Computed values

SiH3(ads) on the mixed Mo–Si termination of tetragonal MoSi2(110); optB88-vdW//rev-vdW-DF2 (remark: the same calculation in rev-vdW-DF2 missed its lab check); formation energy with SiH4(g) and H2(g) as reference states -0.93 eV
cyclo-CCCH(O)CCHCH adsorbed on Mo(111); optB88-vdW//rev-vdW-DF2 (remark: the same calculation in rev-vdW-DF2 missed its lab check); reaction energy to form it from the gases H2O, CH4 and H2 6.24 eV